| crystal | symmetry | system | method | density of states within about 0.4 eV of the Fermi energy [states/eV per atom] |
|---|---|---|---|---|
| CoAl3 | Pm-3m | lead on the aluminum site, 1 in every 24 substituted | LDA | 0.469 |